{"compound": "a-Al2O3 (7.2 OH/nm²)", "system": "reaction WF6 → WF5* + F* at a full inhibitor layer of aniline (bound by aniline + OH* → C6H6N* + H2O; 4.5 per nm²), 10 Pa gas pressure, 1.11 nm² cell", "method": "transition-state theory on optB88-vdW//r2SCAN+rVV10", "remark": "not checked against measurements; a higher saddle may lie on the way; one patch of a glass that a learned potential made; the product can fall back, so it assumes a further step that takes 1 s; the slab has a lower form; with estimated vibrations", "log10 of the net rate per site in s⁻¹ at 250 °C, for this reaction in the absence of competing ones": -33.6, "log10 of the net rate per site in s⁻¹ at 400 °C, for this reaction in the absence of competing ones": -29.1, "log10 of the net rate per site in s⁻¹ at 550 °C, for this reaction in the absence of competing ones": -26.1}
{"compound": "clean Ru(0001) surface", "system": "reaction Ti(NMe2)4 → C8H23N4Ti* + H* (by C-H scission; Ti(NMe2)4 = tetrakis(dimethylamido)titanium) at a full inhibitor layer of aniline (bound by aniline → C6H6N* + ½ H2; 1.9 per nm²), 10 Pa gas pressure, 1.57 nm² cell", "method": "transition-state theory on rev-vdW-DF2//r2SCAN+rVV10", "remark": "not checked against measurements; assumes that the H is carried off; with estimated vibrations", "log10 of the net rate per site in s⁻¹ at 150 °C, for this reaction in the absence of competing ones": -4.3, "log10 of the net rate per site in s⁻¹ at 250 °C, for this reaction in the absence of competing ones": -4.8, "log10 of the net rate per site in s⁻¹ at 350 °C, for this reaction in the absence of competing ones": -5.1}
{"compound": "OH/NH-covered β-Si3N4(0001), with 6.0 OH nm⁻² and 6.0 NH nm⁻²", "system": "reaction O-[C4H12NSi]* + Ru(EtCp)2 → O-Ru(EtCp)* + [C4H12NSi]EtCp (Ru(EtCp)2 = bis(ethylcyclopentadienyl)ruthenium) at a full inhibitor layer of bis(dimethylamino)dimethylsilane (bound by SiMe2(NMe2)2 + H* → SiC4H12N* + C2H7N; 2.0 per nm²), 10 Pa gas pressure, 1.50 nm² cell", "method": "transition-state theory on rev-vdW-DF2//r2SCAN+rVV10", "remark": "not checked against measurements; from a constrained structure, not a true saddle; the final products' energy is unknown; the slab has a lower form; with estimated vibrations", "log10 of the net rate per site in s⁻¹ at 150 °C, for this reaction in the absence of competing ones": -94.2, "log10 of the net rate per site in s⁻¹ at 250 °C, for this reaction in the absence of competing ones": -76.5, "log10 of the net rate per site in s⁻¹ at 350 °C, for this reaction in the absence of competing ones": -64.4}
{"compound": "clean Mo(110) surface", "system": "reaction Mo(CO)6 → Mo(CO)5* + CO* at a full inhibitor layer of (dimethylamino)trimethylsilane (bound by SiMe3(NMe2) → SiC5H14N* + ½ H2; 2.0 per nm²), 10 Pa gas pressure, 1.54 nm² cell", "method": "transition-state theory on rev-vdW-DF2//r2SCAN+rVV10", "remark": "not checked against measurements; from a constrained structure, not a true saddle; its electronic state is in doubt; the inhibitors move aside, over an unknown barrier; the rate leaves out the wait in a deeper state, so may be far too fast; the top may be a constrained point on the way into the layer; with estimated vibrations", "log10 of the net rate per site in s⁻¹ at 150 °C, for this reaction in the absence of competing ones": -8.5, "log10 of the net rate per site in s⁻¹ at 250 °C, for this reaction in the absence of competing ones": -7.3, "log10 of the net rate per site in s⁻¹ at 350 °C, for this reaction in the absence of competing ones": -6.3}
{"compound": "clean W(110) surface", "system": "reaction Ru(tmm)(CO)3 → C7H5O3Ru* + H* (by C-H scission; Ru(tmm)(CO)3 = tricarbonyl(trimethylenemethane)ruthenium) at a full inhibitor layer of acetic acid (bound by AcOH → C2H3O2* + ½ H2; 7.4 per nm²), 10 Pa gas pressure, 1.48 nm² cell", "method": "transition-state theory on r2SCAN+rVV10", "remark": "not checked against measurements; from a constrained structure, not a true saddle; the final products' energy is unknown; the inhibitors move aside, over an unknown barrier; with estimated vibrations", "log10 of the net rate per site in s⁻¹ at 150 °C, for this reaction in the absence of competing ones": -57.3, "log10 of the net rate per site in s⁻¹ at 250 °C, for this reaction in the absence of competing ones": -47.0, "log10 of the net rate per site in s⁻¹ at 350 °C, for this reaction in the absence of competing ones": -40.0}
{"compound": "clean Ta(110) surface", "system": "reaction MoOCl4 → MoCl4* + O*, 10 Pa gas pressure, 1.23 nm² cell", "method": "transition-state theory on optB88-vdW//r2SCAN+rVV10", "remark": "r2SCAN+rVV10 missed its lab check on sticking probabilities; a higher saddle may lie on the way; a lower, reacted state exists; with estimated vibrations", "log10 of the net rate per site in s⁻¹ at 150 °C, for this reaction in the absence of competing ones": 4.2, "log10 of the net rate per site in s⁻¹ at 250 °C, for this reaction in the absence of competing ones": 4.2, "log10 of the net rate per site in s⁻¹ at 350 °C, for this reaction in the absence of competing ones": 4.1, "log10 of the net rate per site in s⁻¹ at 450 °C, for this reaction in the absence of competing ones": 4.1}
{"compound": "Ge(100)-(2×1):H with one H per dimer atom", "system": "reaction Ge-H* + SiH3Cl → Ge-SiH3* + HCl, 10 Pa gas pressure, 1.28 nm² cell", "method": "transition-state theory on r2SCAN+rVV10", "remark": "this method missed its lab check on sticking probabilities; with estimated vibrations", "log10 of the net rate per site in s⁻¹ at 150 °C, for this reaction in the absence of competing ones": -15.5, "log10 of the net rate per site in s⁻¹ at 250 °C, for this reaction in the absence of competing ones": -12.2, "log10 of the net rate per site in s⁻¹ at 350 °C, for this reaction in the absence of competing ones": -9.9, "log10 of the net rate per site in s⁻¹ at 450 °C, for this reaction in the absence of competing ones": -8.2}
{"compound": "methylated a-SiO2 (SiOCH model) with 2.8 Si-CH3 and 1.4 OH per nm²", "system": "reaction O-H* + SiH3(NiPr2) → O-SiH2(NiPr2)* + H2 (SiH3(NiPr2) = (diisopropylamino)silane), 10 Pa gas pressure, 1.45 nm² cell", "method": "transition-state theory on optB88-vdW//r2SCAN+rVV10", "remark": "r2SCAN+rVV10 missed its lab check on sticking probabilities; one patch of a glass that a learned potential made; the slab may have a lower form; with estimated vibrations", "log10 of the net rate per site in s⁻¹ at 150 °C, for this reaction in the absence of competing ones": -11.3, "log10 of the net rate per site in s⁻¹ at 250 °C, for this reaction in the absence of competing ones": -9.7, "log10 of the net rate per site in s⁻¹ at 350 °C, for this reaction in the absence of competing ones": -8.6, "log10 of the net rate per site in s⁻¹ at 450 °C, for this reaction in the absence of competing ones": -7.7}
{"compound": "Si(100)-(2×1):H with one H per dimer atom", "system": "reaction MoCl5 → MoCl4* + Cl* (opening one of the surface's Si-Si bonds), 10 Pa gas pressure, 1.18 nm² cell", "method": "transition-state theory on rev-vdW-DF2//r2SCAN+rVV10", "remark": "this method missed its lab check on sticking probabilities; a lower path may exist; the product can fall back, so it assumes a further step that takes 1 s; with estimated vibrations", "log10 of the net rate per site in s⁻¹ at 150 °C, for this reaction in the absence of competing ones": -7.6, "log10 of the net rate per site in s⁻¹ at 250 °C, for this reaction in the absence of competing ones": -8.2, "log10 of the net rate per site in s⁻¹ at 350 °C, for this reaction in the absence of competing ones": -9.1, "log10 of the net rate per site in s⁻¹ at 450 °C, for this reaction in the absence of competing ones": -9.7}
{"compound": "clean Cu(111) surface", "system": "reaction HfCl4 → HfCl3* + Cl* at a full inhibitor layer of CF3COOH (bound by CF3COOH → C2O2F3* + ½ H2; 6.1 per nm²), less one molecule per cell,, 10 Pa gas pressure, 1.48 nm² cell", "method": "transition-state theory on rev-vdW-DF2//r2SCAN+rVV10", "remark": "not checked against measurements; from a constrained structure, not a true saddle; the inhibitors move aside, over an unknown barrier; the product can fall back, so it assumes a further step that takes 1 s; the top may be a constrained point on the way into the layer; with estimated vibrations", "log10 of the net rate per site in s⁻¹ at 150 °C, for this reaction in the absence of competing ones": -1.5, "log10 of the net rate per site in s⁻¹ at 250 °C, for this reaction in the absence of competing ones": -3.5, "log10 of the net rate per site in s⁻¹ at 350 °C, for this reaction in the absence of competing ones": -4.8}
{"compound": "amorphous TiO2 with 4.1 OH per nm²", "system": "reaction [C4H9S]* + TiCl4 → Cl* + [C4H9S]TiCl3 at a full inhibitor layer of butanethiol (bound by BuSH + OH* → C4H9S* + H2O; 2.7 per nm²), less one molecule per cell,, 1.46 nm² cell, gas at 10 Pa", "method": "transition-state theory on r2SCAN+rVV10", "remark": "not checked against measurements; in the adsorbed product the ligand only bridges to the surface; no saddle was found; one patch of a glass that a learned potential made; the products lie above the transition state; with estimated vibrations", "log10 of the net rate per site in s⁻¹ at 150 °C, for this reaction in the absence of competing ones": -1.8, "log10 of the net rate per site in s⁻¹ at 250 °C, for this reaction in the absence of competing ones": 2.3, "log10 of the net rate per site in s⁻¹ at 350 °C, for this reaction in the absence of competing ones": 4.0}
{"compound": "bare cubic TaN(100), distorted", "system": "reaction H2 → H* + H* (on the surface's metal atoms), 10 Pa gas pressure, 1.54 nm² cell", "method": "transition-state theory on rev-vdW-DF2//r2SCAN+rVV10", "remark": "r2SCAN+rVV10 missed its lab check on barriers; a structure isn't fully relaxed; assumes that the H is carried off; its electronic state is in doubt; the ideal slab's distortion is peculiar to this cell", "log10 of the net rate per site in s⁻¹ at 150 °C, for this reaction in the absence of competing ones": -0.6, "log10 of the net rate per site in s⁻¹ at 250 °C, for this reaction in the absence of competing ones": 0.1, "log10 of the net rate per site in s⁻¹ at 350 °C, for this reaction in the absence of competing ones": 0.5, "log10 of the net rate per site in s⁻¹ at 450 °C, for this reaction in the absence of competing ones": 0.8}